Computed values

Pb6S4SeTe in Cm, neutral S vacancy (site 2 of 4), 36-atom cell, from the pure elements / PET-OMat-S (machine-learned potential) (remark: doubtful: it includes the strain energy of another functional's geometry) / formation enthalpy: 1.92 eV
ZnCa4Sr3 in P4/mmm, point defect Ca_Sr× (site 2 of 2), 32-atom cell, from the pure elements / DFT-PBEsol / formation enthalpy: -0.03 eV
AgPd3Ca2 in P6_3/mmc, point defect V_Ag×, 36-atom cell, from the pure elements / TPSS (remark: doubtful: it includes the strain energy of another functional's geometry) / formation enthalpy: 1.13 eV
Al2GaInN4 in I-4, point defect In_Ga×, 32-atom cell, from the pure elements / MACE-MPA-0 (machine-learned potential) / formation enthalpy: 1.32 eV
GaPtZr in P6_3/mmc, point defect V_Pt×, 36-atom cell, from the pure elements / DFT-r2SCAN / formation enthalpy: 2.57 eV
VHf6Sb2 in P31m, point defect v_Hf× (14-fold site), 27-atom cell, from the pure elements / vdW-DF2 (remark: doubtful: it includes the strain energy of another functional's geometry) / formation enthalpy: 0.05 eV
NiMg5 in P-62m, point defect V_Mg× (next to 10 Mg and 2 Ni), 36-atom cell, Ni-rich / DFT-r2SCAN / formation enthalpy: 0.75 eV
Ag2La5Sb in I4/mcm, point defect N_i×, 32-atom cell, from the pure elements / PET-OMat-S (machine-learned potential) / formation enthalpy: -2.85 eV
Ta2Hf2C3 in R3m, point defect V_Ta× (3-fold site), 28-atom cell, from the pure elements / PET-OMat-S (machine-learned potential) / formation enthalpy: 3.87 eV
In3Ag8Sr3 in C2/m, point defect In_Ag× (6-fold site), 28-atom cell, from the pure elements / r²SCAN+SOC (remark: doubtful: it includes the strain energy of another functional's geometry) / formation enthalpy: -0.40 eV
Pd3Mn in P6_3/mmc, point defect C_i×, 24-atom cell, Pd-rich / DFT-r2SCAN / formation enthalpy: 1.23 eV
ZnAgNi2F8 in Cmmm, point defect Ag_Ni×, 24-atom cell, from the pure elements / DFT-HSE06 (remark: not the ground state; doubtful: it includes the strain energy of another functional's geometry) / formation enthalpy: 4.35 eV